Computed values

When a (110)-oriented surface of Hf2VZn (P4/mmm) (11.6 Å slab) is calculated with DFT (r2SCAN), the surface energy γ is 2.03 J/m2. We ran PET-OMat-S (machine-learned potential) on neutral antisite W on the Ta sublattice (site 1 of 2) in a sheet of Ta2WMo2S10 (30 atoms per supercell, pure elements as reference) and found that its defect formation enthalpy ΔHf is 0.60 eV. We ran N12 on a (11-20)-oriented surface of BiSF (P6_3mc) (8.1 Å slab) and found that its ionization potential (IP) is 5.50 eV. When a substitutional P impurity at the Te site (site 5 of 6) in MgCd2Te3 (P3m1) (1 out of 18) is calculated with DFT (r2SCAN), the cell length a is 4.591 angstrom, the c-axis lattice parameter is 22.43 angstrom, the average distance from the impurity site to the 4 nearest atoms is 2.499 angstrom and the relative change in volume per atom is -1.837 %. When InPd2SbBi (C2/m) is calculated with DFT (PBEsol), the volume per atom is 22.2 Å³ per atom. We ran r2SCAN+SOC on the (110) surface of Tl2Pb2Se3 (C2/m) (12.4 Å film) and found that its CBM depth below vacuum is 3.63 eV. We ran DFT (PBEsol) on a neutral Al-on-In antisite in Zr2InAl (P4/mmm) (32-atom cell) (remark: doubtful: the average over energy may be far from the value at the Fermi level itself, and can even change the other way) and found that its density of states N(E) averaged over approximately EF ± 0.4 eV is 0.678 states/eV per atom. We ran OFR2 on ZrCoHg (P-62m) (remark: doubtful) and found that its maximum atom-resolved spin moment is 0.534 μB. We ran MS-PBEl on a substitutional Mn impurity at the Ti site in TiCoSi (P-62m) (Mn doping level: 11.1%) and found that its density of states N(E) averaged over approximately EF ± 0.4 eV is 0.603 states/eV per atom, its spin polarisation in the vicinity of the Fermi level is 3.48 %, its total spin moment per cell is 3.699 μB and its maximum atom-resolved spin moment is 2.943 μB. When Ge substituting for Cu in Au3Cu (Pm-3m) (1 in 8) is calculated with r2SCAN+SOC (remark: doubtful: it includes the strain energy of another functional's geometry), the substitution energy is 0.92 eV. We ran SCAN on Zr4C2SbAs (P-6m2) and found that its density of states N(E) averaged over approximately EF ± 0.4 eV is 0.439 states/eV per atom. When a neutral O vacancy in Sr2OPo (P4/nmm) (32-atom cell) is calculated with DD-RSH-CAM, the theoretical largest spacing between adjacent energy levels near the Fermi level is 1.786 eV, the total spin moment per cell is 0.000 μB and the maximum atom-resolved spin moment is 0.000 μB. We ran r2SCANh on Li2PbGeCl6 (R3) and found that its theoretical VBM–CBM gap is 4.51 eV. We ran r2SCAN+SOC on a neutral Sn vacancy (site 2 of 3) in Ca2RhIr3Sn4 (P-4m2) (30-atom cell, from the pure elements) (remark: doubtful: it includes the strain energy of another functional's geometry) and found that its defect formation enthalpy ΔHf is 2.51 eV. When a (10-10)-oriented surface of MgLaCu2 (P6_3/mmc) (11.9 Å slab) is calculated with DFT (PBEsol), the vacuum work function is 2.98 eV. We ran DFT (PBEsol) on a neutral vacancy on the Sc sublattice in MgScPd4Ga2 (R-3m) (32 atoms per supercell, pure elements as reference) and found that its defect formation enthalpy ΔHf is 2.69 eV. We ran vdW-DF2 on the (11-20) surface of Co2PdNi (P-6m2) (6.4 Å film) and found that its theoretical VBM–CBM gap is 0.00 eV. When Sr2AlGeP (P2_1/m) is calculated with PET-OMAD-S (machine-learned potential), the volume per atom is 27.7 Å³ per atom. We ran DFT (r2SCAN) on a (110)-oriented surface of Hf2NbGe (P4/mmm) (9.8 Å slab) and found that its mean nearest-neighbour (NN) spacing is 2.857 angstrom, its geometric slab thickness excluding atomic radii is 7.922 angstrom and its min. internuclear distance is 2.804 angstrom. When chalcopyrite CuGaS2 (I-42d) is calculated with revPBE0, the theoretical largest spacing between adjacent energy levels near the Fermi level is 2.898 eV and the theoretical occupied-unoccupied gap is 2.898 eV. As measured, it has a band gap of 2.5 eV (chalcopyrite, 298 K, direct). When a substitutional Li impurity at the Ga site (site 1 of 3) in Sr2Ir3PtGa4 (P-4m2) (1 out of 16) is calculated with DFT (PBEsol), the density of states N(E) averaged over approximately EF ± 0.4 eV is 0.365 states/eV per atom. We ran WC on K3BP2 (C2/c) and found that its theoretical largest spacing between adjacent energy levels near the Fermi level is 1.655 eV and its theoretical occupied-unoccupied gap is 1.655 eV. When WReSe4 (Pmmn) is calculated with DFT (LDA) (remark: doubtful: it includes the strain energy of another functional's geometry), the formation energy is -0.31 eV/atom. We ran MS0 on a substitutional Rh impurity at the Co site in MgTaRuCo (F-43m) (1 out of 8) (remark: doubtful: it includes the strain energy of another functional's geometry) and found that its substitution energy is -1.02 eV.